a-In–Ga–Zn–O with cation ratio In:Ga:Zn = 1:4:1, Ga atom (with a share of the trapped electrons; neighbours O at 1.86, 1.90 and 1.98 Å; nearest metal Ga at 2.37 Å; 1.72 Å from the defect) at an O vacancy holding one H (charge -1; as H on metal; the missing O was bonded to 3 Ga; nearest metals Ga at 1.7 Å, Ga at 1.7 Å, Ga at 1.7 Å, Ga at 3.5 Å and Ga at 3.7 Å) | r2SCAN (remark: a learned potential made the glass; metals trap two of the electrons, and in HSE06 such forms are almost never as stable as charge +1) | defect-induced increase in the s-electron population of the atom's sphere: 0.16
a-In–Ga–Zn–O with cation ratio In:Ga:Zn = 1:3:6, Ga atom (with a share of the trapped electrons; neighbours O at 1.87, 1.89 and 2.01 Å; nearest metal Zn at 2.66 Å; 1.46 Å from the defect) at an O vacancy with one H 2.3 Å away (charge -1; as H on metal; the missing O was bonded to 1 Ga and 3 Zn; the metals nearest to the vacant site are Ga at 1.5 Å, Zn at 1.7 Å, Zn at 1.7 Å, Zn at 2.6 Å and In at 3.4 Å) | r2SCAN (remark: a learned potential made the glass; metals trap two of the electrons, and in HSE06 such forms are almost never as stable as charge +1) | defect-induced increase in the s-electron population of the atom's sphere: 0.10
amorphous ternary oxide containing gallium and zinc in a mole ratio of 1 to 2, Ga atom (with a share of the trapped electrons; neighbours O at 1.88, 1.95 and 1.97 Å; nearest metal Zn at 2.40 Å; 5.83 Å from the defect) at interstitial H (charge -1; as a hydroxyl; nearest metals Zn at 2.2 Å, Zn at 2.4 Å, Zn at 2.5 Å, Zn at 2.6 Å and Zn at 2.7 Å) | r2SCAN (remark: a learned potential made the glass; metals trap two of the electrons, and in HSE06 such forms are almost never as stable as charge +1; includes a lasting rearrangement of the glass) | defect-induced increase in the s-electron population of the atom's sphere: 0.15
amorphous ternary oxide containing gallium and zinc in a mole ratio of 5 to 1, Ga atom (with a share of the trapped electrons; neighbours O at 1.88, 1.95, 2.03 and 2.09 Å; nearest metal Ga at 2.41 Å; 2.56 Å from the defect) at interstitial H (charge -1; as a hydroxyl; nearest metals Ga at 2.4 Å, Ga at 2.6 Å, Ga at 2.7 Å, Zn at 3.0 Å and Ga at 3.2 Å) | r2SCAN (remark: a learned potential made the glass; metals trap two of the electrons) | defect-induced increase in the s-electron population of the atom's sphere: 0.05
amorphous ternary oxide containing indium and zinc in a mole ratio of 1 to 3, In atom (with a share of the trapped electrons; neighbours O at 2.21, 2.24 and 2.31 Å; nearest metal Zn at 2.84 Å; 2.73 Å from the defect) at interstitial H (charge -1; as a hydroxyl; nearest metals Zn at 2.3 Å, Zn at 2.4 Å, Zn at 2.4 Å, In at 2.7 Å and Zn at 2.8 Å) | r2SCAN (remark: a learned potential made the glass; it may ionize in a larger cell; metals trap two of the electrons, and in HSE06 such forms are almost never as stable as charge +1; includes a lasting rearrangement of the glass) | defect-induced increase in the s-electron population of the atom's sphere: 0.29
amorphous ternary oxide containing indium and gallium in a mole ratio of 2 to 1, Ga atom (with a share of the trapped electrons; neighbours O at 1.87, 1.91 and 1.93 Å; nearest metal In at 2.93 Å; 1.49 Å from the defect) at an O vacancy (charge 0; the missing O was bonded to 1 In and 2 Ga; nearest metals Ga at 1.5 Å, In at 2.1 Å, Ga at 2.1 Å, In at 3.0 Å and In at 3.5 Å) | r2SCAN (remark: a learned potential made the glass) | defect-induced increase in the s-electron population of the atom's sphere: 0.10